Computed values

When cadmium metastannate (space group No. 62) is calculated with SevenNet-l3i5 (machine-learned potential) (remark: without LO-TO splitting), the highest-frequency Γ mode without LO–TO splitting is 655 cm⁻¹. We ran SevenNet-0 (machine-learned potential) on K2Cd2OSe2 (space group C2/m) (+3% biaxial strain in the (010) plane, other dimensions held) (remark: without LO-TO splitting) and found that its highest-frequency Γ mode without LO–TO splitting is 453 cm⁻¹. When CsCuSe (space group No. 63) (-1.2% strain applied along the [100] axis) is calculated with LDA (remark: without LO-TO splitting), the highest-frequency Γ mode without LO–TO splitting is 348 cm⁻¹. When AlGa2La3Si3Sr3 (space group No. 5) is calculated with PET-OMat-S (machine-learned potential) (remark: without LO-TO splitting), the highest-frequency Γ mode without LO–TO splitting is 311 cm⁻¹. We ran vdW-DF2 on Sn4SSeTe2 (space group R-3m) (at 6 GPa) (remark: without LO-TO splitting) and found that its highest-frequency Γ mode without LO–TO splitting is 196 cm⁻¹. When BaMgHg2Al2 (space group P-3m1) (on the lattice of BaMgAu2Al2) is calculated with r²SCAN (remark: without LO-TO splitting), the highest-frequency Γ mode without LO–TO splitting is 292 cm⁻¹. We ran PBEsol on ScTaY (space group No. 107) (remark: without LO-TO splitting) and found that its highest-frequency Γ mode without LO–TO splitting is 206 cm⁻¹. We ran PBEsol on GeLi2S2Se2Sr (space group No. 5) ((001) plane strained biaxially by +2%, remaining dimensions unchanged) (remark: without LO-TO splitting) and found that its highest-frequency Γ mode without LO–TO splitting is 368 cm⁻¹. We ran r²SCAN on Hf3Rh (space group No. 225) (remark: without LO-TO splitting) and found that its highest-frequency Γ mode without LO–TO splitting is 130 cm⁻¹. When Ga2La3 (space group No. 139) is calculated with MACE-MPA-0 (machine-learned potential) (remark: doubtful: it relaxed to a cell whose proportions differ from the given one's by over 8%; without LO-TO splitting), the highest-frequency Γ mode without LO–TO splitting is 123 cm⁻¹. We ran PBEsol on Pt2YZn3 (space group No. 44) (remark: without LO-TO splitting) and found that its highest-frequency Γ mode without LO–TO splitting is 290 cm⁻¹. When AgCd2InO4 (space group No. 121) is calculated with PBEsol (remark: without LO-TO splitting), the highest-frequency Γ mode without LO–TO splitting is 548 cm⁻¹. When MoV (space group No. 129) is calculated with optPBE-vdW (remark: without LO-TO splitting), the highest-frequency Γ mode without LO–TO splitting is 312 cm⁻¹. When PdRuTi4 (space group No. 123) ((001) plane strained biaxially by -3%, remaining dimensions unchanged) is calculated with PBEsol (remark: without LO-TO splitting), the highest-frequency Γ mode without LO–TO splitting is 350 cm⁻¹. We ran HSE06 on MgO4Y2 (space group No. 74) (remark: without LO-TO splitting) and found that its highest-frequency Γ mode without LO–TO splitting is 666 cm⁻¹. We ran PET-OMat-S (machine-learned potential) on CuV3 (space group No. 65) (remark: without LO-TO splitting) and found that its highest-frequency Γ mode without LO–TO splitting is 266 cm⁻¹. We ran PBEsol on GeS5Sn4 (space group No. 166) (remark: without LO-TO splitting) and found that its highest-frequency Γ mode without LO–TO splitting is 233 cm⁻¹. When MoN3Nb2 (space group No. 8) is calculated with PBEsol (remark: without LO-TO splitting), the highest-frequency Γ mode without LO–TO splitting is 579 cm⁻¹. We ran HSE06 on B3Al2As4Sb (space group R3m) (remark: without LO-TO splitting) and found that its highest-frequency Γ mode without LO–TO splitting is 680 cm⁻¹. We ran r²SCAN on iron monoboride (space group No. 62) (in the unit cell of VB) (remark: without LO-TO splitting) and found that its highest-frequency Γ mode without LO–TO splitting is 780 cm⁻¹. When Al2Ga2In3Sb7 (space group No. 119) is calculated with PBEsol (remark: without LO-TO splitting), the highest-frequency Γ mode without LO–TO splitting is 316 cm⁻¹. We ran PBEsol+D3(BJ) on Na2ZnSnS4 (space group I-42m) (remark: without LO-TO splitting) and found that its highest-frequency Γ mode without LO–TO splitting is 351 cm⁻¹. We ran PET-MAD-S 1.6 (machine-learned potential) on B19 PdTi (space group No. 51) ((100)-plane biaxial strain: +1.2%) (remark: without LO-TO splitting) and found that its highest-frequency Γ mode without LO–TO splitting is 243 cm⁻¹. We ran PET-OMat-S (machine-learned potential) on BGaTi3 (space group No. 221) (remark: without LO-TO splitting) and found that its highest-frequency Γ mode without LO–TO splitting is 720 cm⁻¹.